Computed values

According to SevenNet-0 (machine-learned potential), Ta$_\text{Ti}$ (site 2 of 3) in Ti$_{5}$Pd (Cmmm) (substituted fraction x = 1/20) has a substitution energy of 0.1 eV. At the MS-PBEl level, W$_\text{Mo}$ in V$_{5}$MoFe$_{2}$ (I4/mmm) (substituted fraction x = 1/4) (remark: doubtful: it includes the strain energy of another functional's geometry) shows a substitution energy of 0.2 eV. At the HSE06 level, Si$_\text{Ge}$ in thortveitite-type In$_{2}$Ge$_{2}$O$_{7}$ (substituted fraction x = 1/6) shows a substitution energy of -3.6 eV. According to MACE-MPA-0 (machine-learned potential), Mn$_\text{Mg}$ (next to 12 Cu and 4 Mg) in SrMg$_{3}$Cu$_{8}$ (P3m1) (substituted fraction x = 1/9) has a substitution energy of 0.8 eV. At the r²SCAN level, Se$_\text{P}$ (site 3 of 3) in In$_{2}$NP (Cm) (substituted fraction x = 1/9) shows a substitution energy of -0.5 eV. According to SevenNet-l3i5 (machine-learned potential), Br$_\text{Se}$ (site 5 of 5) in Ta$_{2}$Pt$_{2}$Se$_{5}$Te$_{3}$ (P3m1) (substituted fraction x = 1/20) (remark: doubtful: it includes the strain energy of another functional's geometry) has a substitution energy of 0.2 eV. At the PBEsol level, Mg$_\text{Al}$ (next to 4 Sb) in GaAl$_{2}$PSb$_{2}$ (P3m1) (substituted fraction x = 1/18) shows a substitution energy of 0.4 eV. According to MACE-MPA-0 (machine-learned potential), Mn$_\text{Ti}$ in Ti$_{2}$PtCuAl$_{2}$ (P-6m2) (substituted fraction x = 1/16) has a substitution energy of 0.5 eV. According to PBEsol, Se$_\text{N}$ (site 1 of 4) in Sr$_{2}$TaN$_{3}$ (C2/c) (substituted fraction x = 1/12) has a substitution energy of 1.8 eV. At the LDA level, O substituting for F (next to 4 Rb) in Rb3PdF5 (P4/mbm) (1 in 20) (remark: doubtful: it includes the strain energy of another functional's geometry) shows a substitution energy of 4.4 eV. According to vdW-DF2, As$_\text{N}$ (next to 2 Ge) in Y$_{2}$ZnGeN$_{4}$ (Pm) (substituted fraction x = 1/16) (remark: doubtful: it includes the strain energy of another functional's geometry) has a substitution energy of -1.4 eV. At the rVV10 level, Te$_\text{S}$ (site 2 of 3) in Sn$_{4}$Ge$_{4}$S$_{3}$Se$_{5}$ (Pm) (substituted fraction x = 1/6) shows a substitution energy of 0.7 eV.